Simulation summary

formula & case & theory & remark & result \\
\hline
clean (110)-oriented In$_{0.5}$Ga$_{0.5}$As surface & C atom (bonded to 3 H and Si; one of 3 alike) of intact adsorbed SiMe3(NMe2), coverage 0.69 per nm² & HSE06 ΔSCF on r²SCAN+rVV10 geometries & not checked against measurements; the alloy is an ordered stand-in & E$_{B}$(C 1s) − E$_{B}$(C 1s of C bonded to 3 H and one Si in SiMe3(NMe2) gas) -0.22 eV \\
hydroxylated monoclinic HfO$_{2}$ ($\bar{1}$11) facet with 2.3 terminal OH and 2.3 μ-OH groups per nm² & C atom (bonded to 2 H, N and C; one of 2 alike) of intact adsorbed SiH3(NEt2), coverage 0.76 per nm² & PBEsol ΔSCF on r²SCAN+rVV10 geometries & not checked against measurements & core-level C 1s binding-energy shift (relative to C bonded to 2 H, N and C in gaseous SiH3(NEt2)) -1.61 eV \\
clean (110)-oriented NiAl surface & C atom (bonded to 3 F and C; one of 2 alike) of intact adsorbed hexafluoroacetylacetone (enol), coverage 1.08 per nm² & PBEsol ΔSCF on r²SCAN+rVV10 geometries & not checked against measurements & core-level C 1s binding-energy shift (relative to C bonded to 3 F and C in gaseous Hhfac, a mean over 2 such atoms, after adding the adsorbate-free surface's work function) -2.52 eV \\
clean (10$\bar{1}$0)-oriented AlN surface & C atom (in C9H17HfN2; bonded to 3 H and N; 2.7 Å above the adsorbate-free surface's top heavy atom; one of 2 alike) of reacted HfCp(NMe2)3 (split into C9H17HfN2 (on Al and N) and C2H6N (on Al)), coverage 0.59 per nm² & HSE06 ΔSCF on r²SCAN+rVV10 geometries & not checked against measurements; other products may be lower & ΔBE(C 1s) vs. C bonded to 3 H and 1 N in HfCp(NMe2)3(g) -0.39 eV \\
monoclinic ZrO$_{2}$($\bar{1}$11) hydroxylated to 4.5 bridged OH groups/nm² & C atom (bonded to 2 H, O and C) of intact adsorbed BuOH, coverage 0.75 per nm² & PBEsol ΔSCF on r²SCAN+rVV10 geometries & not checked against measurements; a bond of the surface opens & core-level C 1s binding-energy shift (relative to C bonded to 2 H, O and C in gaseous BuOH) -1.05 eV \\
α-cristobalite SiO2(101) with 4.9 single silanols per nm² & C atom (in C4H12NO3Si; bonded to 2 H, N and C; one of 2 alike) of the adsorbed product of the step O-SiH2(NEt2)* + O3 → O-SiH(NEt2)(OOOH)* (earlier: SiH2(NEt2)2 binds at O-H and loses NEt2 as HNEt2), coverage 0.61 per nm² & PBEsol ΔSCF on r²SCAN+rVV10 geometries & not checked against measurements; the product may have lower forms & C 1s BE shift vs. the C bonded to C, N and 2 H in bis(diethylamino)silane vapour -0.04 eV \\
gaseous butanal & C atom (bonded to 2 H and 2 C; C-C 1.50 to 1.52 Å), isolated molecule & CCSD(T) with a fixed core hole on r²SCAN+rVV10 geometries & - & C 1s binding energy shift relative to C bonded to 4 H in gas-phase CH$_{4}$ 0.25 eV \\
(0001) face of ruthenium with 25% of its hcp hollows filled by oxygen in a 2×2 superstructure & C atom (bonded to 3 H and C; one of 2 alike) of intact adsorbed iPrOH, coverage 0.99 per nm² & RPBE ΔSCF on r²SCAN+rVV10 geometries & not checked against measurements; the hole is probably overscreened in this small cell & core-level C 1s binding-energy shift (relative to C bonded to 3 H and C in gaseous iPrOH, a mean over 2 such atoms, after adding the adsorbate-free surface's work function) -0.34 eV \\
SiO$_{2}$/4H-SiC(11$\bar{2}$0) interface & C atom (bonded to 3 Si at 1.77 to 1.78 Å; 2.1 Å from the defect's centre; 5.5 Å into the 4H-SiC from the interface) at a Si vacancy (charge -3; spin moment 1 μB; 3.8 Å into the 4H-SiC from the interface) in a stack & PBEsol ΔSCF on HSE06 geometries & atoms' shifts narrowly missed their lab check; one small model of the interface; the mean of any spin-split line & C 1s binding energy shift with respect to the same atom without the defect -2.85 eV \\
hydroxylated w-ZnO(0001) with a bridging OH coverage of 5.6 nm⁻² & C atom (bonded to 3 H and C; C-C 1.50 Å) of intact adsorbed acetylacetone (enol), coverage 0.92 per nm² & HSE06 ΔSCF on r²SCAN+rVV10 geometries & not checked against measurements; the slab has an unscreened polarization field; at best metastable, as a reacted form is lower; a bond of the surface opens & C 1s chemical shift ΔE$_{b}$ against C with 3 H and one C as neighbours (the heavy one at 1.50 Å) in acetylacetone vapour -2.45 eV \\
Mo(110) surface with a 1/2 ML (2×1) oxygen overlayer in threefold sites & C atom (in C3H9Si; bonded to 3 H and Si; one of 3 alike) of the adsorbed product of the step SiMe3(NMe2) → SiMe3* + NMe2*, coverage 0.89 per nm² & RPBE ΔSCF on r²SCAN+rVV10 geometries & not checked against measurements; the product may have lower forms; the hole is probably overscreened in this small cell & core-level C 1s binding-energy shift (relative to C bonded to 3 H and Si in gaseous SiMe3(NMe2), after adding the adsorbate-free surface's work function) -0.30 eV \\
clean Cu(111) surface & C atom (in CH3; bonded to 3 H, and to Cu of the surface) of the adsorbed product of the step AlMe* → Al* + Me* (earlier: AlMe3 monomer dissociates at its bond to Me, then the fragment gives Me to the face), coverage 1.14 per nm² & PBEsol ΔSCF on r²SCAN+rVV10 geometries & not checked against measurements; the product may have lower forms & ΔBE(C 1s) vs. C bonded to 3 H and Al in AlMe3(g) (adsorbate-free surface work function added) -1.94 eV \\
bare θ-TaN(0001), ending in Ta & C atom (in C2H5; bonded to 3 H and C, and to Ta of the surface) of reacted EtSH (split into C2H5 (on Ta), S (on Ta) and H (on Ta)), coverage 1.12 per nm² & PBEsol ΔSCF on r²SCAN+rVV10 geometries & not checked against measurements; the surface is metastable, as it has a lower form; other products may be lower & core-level C 1s binding-energy shift (relative to C bonded to 3 H and C in gaseous EtSH, after adding the adsorbate-free surface's work function) -0.96 eV \\
amorphous Si$_{2}$N$_{2}$O slab with 1.7 NH$_{2}$/nm², 3.4 OH/nm² and 3.4 NH/nm² on its surface & C atom (bonded to 3 H and N; one of 8 alike) of intact adsorbed Hf(NMe2)4, coverage 0.85 per nm² & PBEsol ΔSCF on r²SCAN+rVV10 geometries & not checked against measurements; one small patch, and a learned potential made the glass; the surface is metastable, as it has a lower form & core-level C 1s binding-energy shift relative to C bonded to 3 H and N in gaseous Hf(NMe2)4, a mean over 8 such atoms -0.42 eV \\
(001)-oriented anatase TiO$_{2}$ after surface hydroxylation (4.7 × 10¹⁴ terminal OH groups/cm²) & C atom (in CH3O3S; bonded to 3 H and S) of the adsorbed product of the step OH* + MeSO3H → O3SMe* + H2O, coverage 0.78 per nm² & PBEsol ΔSCF on r²SCAN+rVV10 geometries & not checked against measurements; the real surface's full reconstruction is left out; the product may have lower forms & shift in carbon 1s binding energy from that of carbon bonded to 3 H and S in methanesulphonic acid vapour -1.04 eV \\
bare bixbyite In2O3(111) & C atom (bonded to O and 2 C, and to O of the surface) of intact adsorbed hexafluoroacetylacetone (enol), coverage 0.56 per nm² & HSE06 ΔSCF on r²SCAN+rVV10 geometries & not checked against measurements & C 1s binding energy shift relative to C bonded to O and 2 C in gas-phase Hhfac (heavy-atom neighbors at 1.23, 1.43 and 1.54 Å) -0.99 eV \\